Task: estimate the HSE06 result for Cu at an interstitial site in ZnO (with the pure elements as reservoirs) (remark: a lower state may be missing; not checked against measurements).
Answer: formation energy with Fermi level in mid gap 1.92 eV, most stable charge with Fermi level in mid gap 1 e, formation energy with Fermi level at valence band top (charge +2) 0.07 eV and formation energy with Fermi level at valence band top (charge +1) 0.64 eV

Task: estimate the r2SCAN+rVV10 with HSE06 band edges result for a Mo dopant on a Sb site in rhombohedral Sb₂Te₃ (with the pure elements as reservoirs) (remark: an unsure finite-size correction; not checked against measurements).
Answer: formation energy with Fermi level in mid gap 0.37 eV and most stable charge with Fermi level in mid gap 0.00 e

Task: estimate the r2SCAN with HSE06 band edges result for C on In's site in InAl7N8 (space group Cm) (an ordered alloy, with the pure elements as reservoirs) (remark: not checked against measurements).
Answer: formation energy with Fermi level in mid gap 2.71 eV and most stable charge with Fermi level in mid gap 1 e

Task: estimate the HSE06 result for a Cr dopant on a Zr site in monoclinic ZrO₂ (with the pure elements as reservoirs) (remark: a hybrid suits this metal reservoir poorly; not checked against measurements).
Answer: formation energy with Fermi level in mid gap 5.25 eV, most stable charge with Fermi level in mid gap -1 e, formation energy with Fermi level at valence band top (charge +2) 4.91 eV, formation energy with Fermi level at valence band top (charge +1) 5.41 eV, formation energy with Fermi level at valence band top (charge 0) 6.35 eV and formation energy with Fermi level at valence band top (charge -1) 7.89 eV

Task: estimate the rev-vdW-DF2 with HSE06 band edges result for a Sc dopant on a Ge site in ordered Ge₀.₂₅Si₀.₇₅ (space group P4̄m2) (an ordered alloy, with the pure elements as reservoirs) (remark: not checked against measurements).
Answer: formation energy with Fermi level in mid gap 2.08 eV and most stable charge with Fermi level in mid gap -1 e

Task: estimate the rev-vdW-DF2 with HSE06 band edges result for Ti on W's site in 2H-WS2 (space group P63/mmc) (with the pure elements as reservoirs) (remark: not checked against measurements).
Answer: formation energy with Fermi level in mid gap -1.19 eV and most stable charge with Fermi level in mid gap -2 e

Q: What does rev-vdW-DF2 with HSE06 band edges give for a B dopant on a Dy site in cubic Dy₂O₃ (on the 8a site with 6 O neighbours at a mean 2.28 Å, with the pure elements as reservoirs) (remark: the guest's 4f shell is frozen; not checked against measurements)?
A: The formation energy with Fermi level in mid gap is 5.16 eV and the most stable charge with Fermi level in mid gap is 0.00 e.

Q: What does r2SCAN with HSE06 band edges give for a Sn dopant on a Ga site in monoclinic Ga₂O₃ (on the 4i site with 6 O neighbours at a mean 2.00 Å, with the pure elements as reservoirs) (remark: not checked against measurements)?
A: The formation energy with Fermi level in mid gap is 0.17 eV and the most stable charge with Fermi level in mid gap is 1 e.

Q: What does rev-vdW-DF2 with HSE06 band edges give for an Al dopant on a Zr site in ordered Hf₀.₅Zr₀.₅O₂ (space group P1̄) (an ordered alloy, with the pure elements as reservoirs) (remark: not checked against measurements)?
A: The formation energy with Fermi level in mid gap is 3.25 eV and the most stable charge with Fermi level in mid gap is -1 e.

Q: What does HSE06 give for interstitial Zn in WO3 (space group P21/c) (with the pure elements as reservoirs) (remark: a lower state may be missing; not checked against measurements)?
A: The formation energy with Fermi level in mid gap is -2.73 eV, the most stable charge with Fermi level in mid gap is 2 e, the formation energy with Fermi level at valence band top (charge +2) is -5.84 eV and the formation energy with Fermi level at valence band top (charge +1) is -2.86 eV.

Task: estimate the HSE06 result for a Nb dopant on a Hf site in polar orthorhombic HfO₂ (space group Pca2₁) (with the pure elements as reservoirs) (remark: a hybrid suits this metal reservoir poorly; not checked against measurements).
Answer: formation energy with Fermi level in mid gap 2.56 eV, most stable charge with Fermi level in mid gap 1 e, formation energy with Fermi level at valence band top (charge +1) -0.47 eV, formation energy with Fermi level at valence band top (charge 0) 3.37 eV, formation energy with Fermi level at valence band top (charge -1) 7.82 eV and formation energy with Fermi level at valence band top (charge -4) 24.38 eV

Q: What does r2SCAN with HSE06 band edges give for a Fe dopant on a B site in cubic BAs (space group F4̄3m) (with the pure elements as reservoirs) (remark: not checked against measurements)?
A: The formation energy with Fermi level in mid gap is 2.73 eV and the most stable charge with Fermi level in mid gap is 0.00 e.